Computed values

## amorphous SiO2 surface bearing 4.1 OH groups per nm², (cyclopentadienyl)tris(dimethylamido)hafnium adsorbed, 1.45 nm² cell, gas at 10 Pa
transition-state theory on HSE06-D3(BJ)//r²SCAN+rVV10 results
remark: not checked against measurements; one patch of a glass that a learned potential made; the slab has a lower form
log10(θ) at adsorption-desorption equilibrium for the intact molecule, 250 °C, reactions ignored: -4.2

## amorphous Si3N4 with 4.3 NH2 and 4.3 NH per nm², butyl(dimethylamino)dimethylsilane adsorbed, 2.33 nm² cell, gas at 10 Pa
transition-state theory on r²SCAN+rVV10 results
remark: not checked against measurements; one patch of a glass that a learned potential made; the slab has a lower form
log10(θ) at adsorption-desorption equilibrium for the intact molecule, 250 °C, reactions ignored: -7.7

## bare Ru(0001), trimethylaluminium adsorbed on a full inhibitor layer of bis(dimethylamino)dimethylsilane (bound by SiMe2(NMe2)2 → SiC6H17N2* + ½ H2; 1.9 per nm²), 1.57 nm² cell, gas at 10 Pa
transition-state theory on optB88-vdW//r²SCAN+rVV10 results
remark: not checked against measurements; with estimated vibrations
log10(θ) at adsorption-desorption equilibrium for the intact molecule, 250 °C, reactions ignored: -3.5

## clean W(110) surface, tetraisopropoxohafnium adsorbed on a full inhibitor layer of (dimethylamino)trimethylsilane (bound by SiMe3(NMe2) → SiC5H14N* + ½ H2; 2.0 per nm²), less one molecule per cell,, 1.48 nm² cell, gas at 10 Pa
transition-state theory on rev-vdW-DF2//r²SCAN+rVV10 results
remark: not checked against measurements; with estimated vibrations
log10(θ) at adsorption-desorption equilibrium for the intact molecule, 250 °C, reactions ignored: -6.7